First-principles data

O vacancy with added H and F near the a-HfO2/a-InGa3Zn2O8 interface, 0.7 Å from interface 1 on the amorphous InGa3Zn2O8 side by DFT-r2SCAN (remark: one site in one model; a nearby site is lower; a lower state of another sort isn't counted; a lower structure may be missing; not checked against measurements) -> binding energy (positive if bound) relative to a free H atom and a free F atom (charge +2 before and after) 7.38 eV, binding energy (positive if bound) relative to a free H atom and a free F atom (Fermi level at the VBM of amorphous InGa3Zn2O8) 7.38 eV, binding energy (positive if bound) relative to a free H atom and a free F atom (Fermi level at mid-gap of amorphous InGa3Zn2O8) 7.38 eV, binding energy (positive if bound) relative to a free H atom and a free F atom (Fermi level at the CBM of amorphous InGa3Zn2O8) 7.38 eV
near-interface oxygen vacancy with H and F added to it in the a-SiO2/a-InGaZnO4 stack (model 2), 0.5 Å from interface 2 on the amorphous InGaZnO4 side by DFT-r2SCAN (remark: one site in one model; the defect moves or rebonds away from this site; a lower structure may be missing; not checked against measurements) -> binding energy (positive if bound) relative to a free H atom and a free F atom (charge +2 before and after) 7.69 eV, binding energy (positive if bound) relative to a free H atom and a free F atom (Fermi level at the VBM of amorphous InGaZnO4) 7.69 eV, binding energy (positive if bound) relative to a free H atom and a free F atom (Fermi level at mid-gap of amorphous InGaZnO4) 7.69 eV, binding energy (positive if bound) relative to a free H atom and a free F atom (Fermi level at the CBM of amorphous InGaZnO4) 7.69 eV
O vacancy with added H and F near the a-Al2O3/a-InGaZnO4 interface, 1.5 Å from interface 1 on the amorphous InGaZnO4 side by HISS (remark: one site in one model; the carrier is trapped on other atoms nearby; not checked against measurements) -> binding energy (positive if bound) relative to a free H atom and a free F atom (Fermi level at the CBM of amorphous InGaZnO4) 8.34 eV
O vacancy with added H and F near the interface of amorphous Al2O3 on bixbyite In2O3(001), 0.1 Å from interface 1 on the amorphous Al2O3 side by DFT-r2SCAN (remark: one site in one model; a nearby site is lower; a lower state of another sort isn't counted; a lower structure may be missing; not checked against measurements) -> binding energy (positive if bound) relative to a free H atom and a free F atom (charge +2 before and after) 8.32 eV, binding energy (positive if bound) relative to a free H atom and a free F atom (Fermi level at the VBM of bixbyite In2O3) 8.32 eV, binding energy (positive if bound) relative to a free H atom and a free F atom (Fermi level at mid-gap of bixbyite In2O3) 8.32 eV, binding energy (positive if bound) relative to a free H atom and a free F atom (Fermi level at the CBM of bixbyite In2O3) 8.32 eV
O vacancy with added H and F near the a-HfO2/a-InGaZn4O7 interface, 0.2 Å from interface 1 on the amorphous HfO2 side by DFT-HSE06 (remark: one site in one model; the defect moves or rebonds away from this site; a lower structure may be missing; includes a wider rearrangement of the stack; not checked against measurements) -> binding energy (positive if bound) relative to a free H atom and a free F atom (charge +2 before and after) 7.06 eV, binding energy (positive if bound) relative to a free H atom and a free F atom (Fermi level at the VBM of amorphous InGaZn4O7) 7.06 eV, binding energy (positive if bound) relative to a free H atom and a free F atom (Fermi level at mid-gap of amorphous InGaZn4O7) 7.06 eV, binding energy (positive if bound) relative to a free H atom and a free F atom (Fermi level at the CBM of amorphous InGaZn4O7) 7.06 eV
O vacancy with added H and F near the a-HfO2/a-In3GaZn2O8 interface, 0.5 Å from interface 1 on the amorphous In3GaZn2O8 side by HISS (remark: one site in one model; a lower structure may be missing; not checked against measurements) -> binding energy (positive if bound) relative to a free H atom and a free F atom (charge +2 before and after) 8.74 eV, binding energy (positive if bound) relative to a free H atom and a free F atom (Fermi level at the VBM of amorphous In3GaZn2O8) 8.74 eV, binding energy (positive if bound) relative to a free H atom and a free F atom (Fermi level at mid-gap of amorphous In3GaZn2O8) 8.74 eV